First-principles data

CHNH* → CNH* + H* on Al/Cu-terminated θ-CuAl2(101) | rev-vdW-DF2 (remark: this method missed its lab check) | activation barrier from the adsorbed reactant: 1.65 eV
clean Al(111) surface, N atom (in NH; bonded to H, and to 3 Al of the surface) of the adsorbed product of the step NH2* → NH* + H* (earlier: NH2 is adsorbed alone), coverage 0.91 per nm² | r2SCAN on r2SCAN+rVV10 geometries (remark: the product may have lower forms) | Bader charge of N (ground state): -2.11 e | Bader charge of N (with the core hole, counting its charge): -1.69 e | adsorbate's gain of Bader electrons with the core hole (which overstates the charge transfer): 0.37
reaction Ni(iPr-amd)2* + H* → Ni(iPr-amd)* + HiPr-amd* on Si-terminated NiSi2(111), HiPr-amd: N,N'-diisopropylacetamidine, iPr-amd: N,N'-diisopropylacetamidinate | rev-vdW-DF2 (remark: this method missed its lab check; the path may rise further; only an estimate, as no saddle converged) | activation barrier from the separately adsorbed reactants: 1.75 eV
substitutional Si on the S site in freestanding 1T-ZrS2 monolayer | dielectric-dependent range-separated hybrid r2SCAN (remark: one charge is never the lowest in HSE06 (negative U); a charge is only barely stable; such values missed their lab check) | transition level above valence band (-1/-2): 2.31 eV | transition level below conduction band (-1/-2): 0.55 eV | transition level relative to the vacuum level (-1/-2): -5.20 eV
reaction in water in which ClO⁻ oxidizes the Si-H bond of SiH2(GeH3)-H (a molecular model of SiGe), 3 further explicit waters, etchant at 1 mol/L, multistep oxidation | ωB97M-V/C-PCM//B3LYP-D4 (remark: this method missed its lab check; only the oxidant's O transfer was searched, and its Cl transfer may be much faster) | Gibbs energy barrier at 25 °C (largest rise from the reactants or any minimum reached first): 88.7 kJ/mol | log10 of the Eyring rate per bond in s⁻¹ (25 °C, 1 mol/L of etchant): -2.7
hexagonal BN, C substitutional on N next to a C substitutional on N, at the measured lattice, charge +1, spin 1/2, about C2v symmetry, nucleus: B with 2 N at 1.42 to 1.44 Å and 1 C at 1.54 Å, 1.54 Å from the atom with the most spin, mean of 2 alike | r2SCAN on HSE06 geometries | quadrupole coupling eQVzz/h of ¹¹B: 4.17 MHz | net spin on the atom (in its Voronoi cell): 0.005 electrons
HfSiO4 (I41/amd), interstitial Ag | DFT-r2SCAN | distance from the Ag atom to its nearest neighbour, O (charge +3): 1.94 Å | distance from the Ag atom to its nearest neighbour, O (charge +2): 2.02 Å | distance from the Ag atom to its nearest neighbour, O (charge +1): 2.13 Å | distance from the Ag atom to its nearest neighbour, O (charge -1): 2.26 Å
an extra Mn atom in amorphous HfSiO4, mean over cells' lowest sites | PBEsol on r2SCAN geometries (remark: not checked against measurements; a learned potential made the glass; charge or spin leaves the guest in some cells; inside a band) | transition level above valence band (+4/+3): -0.37 eV
GaP, S substitutional on P next to a S substitutional on P, charge +1, spin 1/2, about C2v symmetry, nucleus: P with 4 Ga at 2.35 to 2.39 Å, 2.39 Å from the atom with the most spin, mean of 2 alike | DFT-HSE06 (remark: this charge is never the stable one) | net spin on the atom (in its Voronoi cell): 0.067 electrons | net s spin on the atom (in its PAW sphere): 0.006 electrons | net p spin on the atom (in its PAW sphere): 0.028 electrons | net d spin on the atom (in its PAW sphere): 0.003 electrons
gas-phase ion-pair formation e⁻ + Y(NH2)(NEtMe)2 → Y(NEtMe)2⁺ (rearranged) + NH2⁻ + e⁻ | ωB97M-V//ωB97X-D3(BJ) (remark: not checked against measurements) | thermochemical threshold energy at 0 K: 8.35 eV
a-InGaZnO (In:Ga:Zn = 2:1:1), H atom (neighbours In at 1.77 Å (which has 5 O); nearest O at 2.47 and 2.50 Å) at an O vacancy with one H 2.6 Å away (charge -1; as H on metal; the missing O was bonded to 3 In; the metals nearest to the vacant site are In at 1.7 Å, In at 1.8 Å, In at 2.3 Å, In at 3.1 Å and Ga at 3.4 Å) | HSE06 on r2SCAN geometries (remark: such values missed their lab check, which had only other elements; a learned potential made the glass; it may ionize in a larger cell; metals trap two of the electrons, and in HSE06 such forms are almost never as stable as charge +1) | quadrupole coupling C_Q of ²H: 0.052 MHz | field-gradient asymmetry η: 0.16
Rh (Fm-3m), cleavage through a sheet of interstitial He in the (111) plane, 4.0 He per nm² or 1 per 4 primitive cells of the plane, neutral cell, cut between atomic planes 2.19 Å apart | RPBE on rescaled r2SCAN geometries (remark: not checked against measurements; may be of another magnetic state) | change in the relaxed work of separation per He atom (its segregation energy from the crystal to the new surface, negative if it embrittles): -5.15 eV | relative change in the relaxed work of separation (from the pure crystal's): -87.8 % | relaxed work of separation (both faces together): 0.447 J/m²
SiF3N(CH3)2 adsorbed on Si-terminated Mo5Si3(110) | optB88-vdW//rev-vdW-DF2 (remark: the same calculation in rev-vdW-DF2 missed its lab check) | adsorption energy (negative if bound): -0.59 eV | formation energy (against CH4(g), NH3(g), SiH4(g), HF(g) and H2(g)): -3.37 eV
gaseous Cr(C2Me2)(CO)4, name: (2-butyne)tetracarbonylchromium | binary-encounter-Bethe (BEB) theory on Hartree-Fock orbitals with an ωB97M-V threshold (remark: not checked against measurements) | electron-impact ionization rate coefficient (Maxwellian electrons, kT = 2 eV): 6e-16 m³/s | electron-impact ionization rate coefficient (Maxwellian electrons, kT = 3 eV): 3.9e-15 m³/s | electron-impact ionization rate coefficient (Maxwellian electrons, kT = 5 eV): 2.4e-14 m³/s | electron-impact ionization rate coefficient (Maxwellian electrons, kT = 10 eV): 1.3e-13 m³/s
solution-phase oxidation of the Si-Si linkage of SiF3-Si(SiH3)2GeH3 (a molecular cluster representing SiGe) by HO2⁻ in water, 3 further explicit waters, etchant at 1 mol/L, multistep oxidation | PBE0-D3(BJ)/SMD//B3LYP-D4 (remark: this method missed its lab check) | Gibbs energy of the reactant complex relative to the separated reactants (25 °C): 21.9 kJ/mol | Gibbs energy of the intermediate relative to the separated reactants (adduct, 25 °C): -51.5 kJ/mol | Gibbs energy of the second transition state relative to the separated reactants (Si-O forms, Si-Si breaks, O-O breaks and H transfer, 25 °C): -30.1 kJ/mol | Gibbs energy of the product complex relative to the separated reactants (25 °C): -545.6 kJ/mol
ScCp2Cl adsorbed on Al/Sc-terminated Al3Sc(111) precovered with 3.4 CH3CH(CH2)CH3 per nm², 2.03 nm² cell | optB88-vdW//rev-vdW-DF2 (remark: the same calculation in rev-vdW-DF2 missed its lab check on clean surfaces) | adsorption energy (negative if bound): -0.79 eV
Hf0.5Zr0.5O2 in the polar orthorhombic Pca2_1 structure with Al replacing 3.12% and Gd replacing 3.12% of the cations, charge-balanced by vacancies on 1.56% of the O sites, stress-free, one quasi-random Hf15Zr15AlGdO63 cell, uniform polarization reversal through the tetragonal structure | DFT (LDA) (remark: not checked against measurements) | switching barrier: 34.7 meV per formula unit | energy of the reversed state relative to the start, with the dopants left in place: 7.6 meV per formula unit | spontaneous polarization (half the charge switched along c): 50.2 μC/cm²
wet-chemical Ge-Si bond oxidation in SiGe (GeH(SiH3)2-SiH3 cluster) by aqueous H2O2 containing HF, 3 further explicit waters, etchant at 1 mol/L, its parts already together, an alternative to the lowest path found, one-step oxidation | ωB97M-V/SMD//B3LYP-D4 (remark: this method missed its lab check; ωB97M-V's barriers for Ge and SiGe are far above those from measured etch rates) | Gibbs energy barrier at 25 °C (largest rise from the reactants or any minimum reached first): 130.9 kJ/mol
Ge(110), with one H on each top Ge atom, etch step (*Ge)(*GeH)2Ge• + CHF3(g) → (*Ge)(*GeH)2GeF + CHF2(g) (the dangling bond taking F from CHF3), 1.36 nm² cell | r2SCAN+rVV10 | length of the new Ge-F bond in the product: 1.78 Å
wurtzite ZnO (P63mc), Pt on Zn's site, neutral, 2 unpaired electrons, Pt relaxed off the site, 1e20 defects/cm³, averaged over directions | PBEsol (partly with r2SCAN force constants) + T-matrix and Boltzmann transport (remark: the same calculation in r2SCAN missed its lab check; leaves out scattering by the defect's spin or reorientation; sensitive to a small gap between the defect's levels) | lattice thermal conductivity at 300 K (free paths limited by boundaries to 20 nm): 8.24 W/(m K) | lattice thermal conductivity at 300 K (free paths limited by boundaries to 100 nm): 13.4 W/(m K) | lattice thermal conductivity at 300 K (free paths limited by boundaries to 1000 nm): 17.8 W/(m K)
bare Ru(0001), band of the C-C stretch of CH3 bonded to C (the highest in wavenumber of 3 such; 2 modes per cell) at the reacting site after the step Cu(acac)2 → Cu(acac)* + acac*, 1.0 nm² cell | r2SCAN+rVV10 (remark: the product may have lower forms) | mean length of the stretching bonds: 1.504 Å | Cartesian force constant between the bond's two atoms (along the bond): 17.9 eV/Å² | share of the named motion in the band: 36 %
subsurface O interstitial in Pt(111), the most weakly bound atom of an adsorbed layer of 4.2 O atoms/nm² (2 per cell), with the others left on the surface, most stable site 2.15 to 4.3 Å deep | r2SCAN+rVV10 on rescaled rev-vdW-DF2 geometries (remark: the same calculation in rev-vdW-DF2 missed its lab check on pure metals) | energy relative to O on the surface: 2.31 eV
reaction Mo(CH2CHCH2)Cp(CO)2* → MoCp(CO)2* + CH2CHCH2* on Mo(321) | harmonic transition-state theory on r2SCAN+rVV10//rev-vdW-DF2 (remark: the same calculation in rev-vdW-DF2 missed its lab check on barriers; an adsorbate's ring lies on the surface, and has nearly left its metal; DFT didn't follow the whole path) | log10 of the forward rate constant in s⁻¹ (200 °C): 6.7 | log10 of the forward rate constant in s⁻¹ (300 °C): 7.8 | log10 of the forward rate constant in s⁻¹ (400 °C): 8.6
In-Zn-O in the amorphous phase (In:Zn at. ratio 5:1), In atom (bonded to 5 O and 1 H; to 6 O without the defect; 1.99 Å from the defect) at interstitial H (charge -1; as H on metal; nearest metals In at 1.9 Å, In at 2.0 Å, In at 2.9 Å, In at 3.1 Å and In at 3.3 Å) | HSE06 on r2SCAN geometries (remark: such values missed their lab check, which had only other elements; a learned potential made the glass; usually not the lowest form at this charge; includes a lasting rearrangement of the glass) | quadrupole coupling C_Q of ¹¹⁵In: -170 MHz
MgF2(110), reaction Mg* + F* + H2O(g) → Mg(OH)* + HF(g) at a top Mg atom (originally bonded to 5 F), 1.58 nm² cell | rev-vdW-DF2//r2SCAN+rVV10 (remark: not checked against measurements) | reaction energy of the ligand's uptake: 0.55 eV
antipolar o-Hf0.5Zr0.5O2 (001) film (Pbca, freestanding, 6 cation layers thick), indexed on a 10.0 × 5.2 × 5.1 Å cell, Hf and Zr in alternate planes, bare, doped with 1 Sr for Hf and 1 O vacancy per 53 Å² cell, dopants in the second cation layer | r2SCAN+rVV10 (remark: not checked against measurements; includes a lasting rearrangement of the host) | mean effective coordination number of Sr: 7.2 | mean bond length of Sr: 2.504 Å | mean Bader charge of Sr: 1.60 e | shortest distance from Sr to O vacancy: 1.63 Å | mean change in the bond vectors far from the dopants: 0.03 Å
the aqueous cleavage of the Si-N bond of SiF2-NH in the ring SiF2NH(SiH2NH) (a cluster model of silicon nitride) by HF, 3 further explicit waters, etchant at 1 mol/L, associative path | ωB97M-V/SMD//B3LYP-D4 (remark: this method missed its lab check; ωB97M-V's Si-N barriers are far below those from measured etch rates) | Gibbs energy barrier at 25 °C (largest rise from the reactants or any minimum reached first): 32.4 kJ/mol | log10 of the Eyring rate per bond in s⁻¹ (25 °C, 1 mol/L of etchant): 7.1 | log10 of the second-order Eyring rate constant per bond in L mol⁻¹ s⁻¹ (25 °C, dilute limit): 7.1
amorphous Ta2O5 between TiN(001) electrodes with 5.2 more O per nm², Ta atom (bonded to 5 O at 1.83 to 2.14 Å; 2.4 Å from the defect's centre; 3.3 Å into the amorphous Ta2O5 from the electrode's outer plane) at an O vacancy (1.9 Å into the amorphous Ta2O5 from the electrode's outer plane) in a stack | r2SCAN ΔSCF (remark: atoms' shifts narrowly missed their lab check; one small model of the interface; a lower structure may be missing; a final state screened by an electron from the metal, up to 1 eV under the poorly screened one; the shift's zero is unsure by a few tenths of an eV) | core-level Ta 4f binding-energy shift (relative to the mean line 3 to 5.5 Å from the metal in the amorphous Ta2O5 without the defect): -0.29 eV
a shorted capacitor of wurtzite AlN (0001) between O-ended RuO2(101) electrodes, 8 cation planes thick, rutile RuO2 strained to fit the film, single domain, polarized from bottom to top, with one N moved from the film's outermost layer into the electrode at the top interface, one per 50 Å², neutral cell, planes counted from the interface that the polarization points away from | r2SCAN+rVV10 (remark: not checked against measurements; an electrode reconstructed) | density of states at the Fermi level in cation plane 7: 0.0041 per eV per cation | density of states at the Fermi level in cation plane 8: 0.017 per eV per cation
Σ51 (117)[1-10] symmetric tilt grain boundary in fcc Cu, pulled along its normal at 0 K with the lateral lattice held, 48-site bicrystal 2.5 Å across at its narrowest with boundaries 12 Å apart, 450 eV cutoff, strain counted from the clean bicrystal's length, tension positive | RPBE (remark: not fully relaxed) | normal stress (at 17.25% strain): 9.1 GPa | normal stress (at 18% strain): 8.4 GPa | normal stress (at 21% strain): 8.9 GPa | normal stress (at 24% strain): 8.7 GPa
gaseous Zr(OH)4, name: tetrahydroxozirconium | binary-encounter-Bethe (BEB) theory on G0W0 levels//ωB97X-D3(BJ) (remark: not checked against measurements) | peak total electron-impact ionization cross section: 13.1 Å² | electron energy at the peak of the ionization cross section: 88 eV
amorphous Ga-Zn oxide (Ga:Zn = 1:1), O atom (bonded to 1 Ga and 2 Zn; 3.85 Å from the defect) at an O vacancy holding two H (charge +2; as one H on metal and a hydroxyl; the missing O was bonded to 2 Ga and 1 Zn; nearest metals Zn at 1.7 Å, Ga at 1.8 Å, Ga at 3.0 Å, Ga at 3.1 Å and Ga at 3.6 Å) | DFT-r2SCAN (remark: not checked against measurements; a learned potential made the glass; includes a lasting rearrangement of the glass; without the cell's charged background, about 0.2 eV higher per unit of positive charge; with the core hole its sign may differ) | initial-state O 1s binding-energy shift (relative to its element's mean in the defect-free film): -0.40 eV | initial-state O 1s binding-energy shift (relative to the same atom without the defect): 0.19 eV